Simulation summary

crystal & system & theory & remark & electric quadrupole coupling constant C_Q of the O-17 nucleus [MHz] \\
\hline
amorphous phase of InGaZnO$_4$ (3 K/ps quench) & O atom (bonded to 2 In and 2 Zn at 1.97 to 2.19 Å), quenched, defect-free, sample ID 7 & LAK on r2SCAN geometries & such values missed their lab check; a learned potential made the glass & 2.72 \\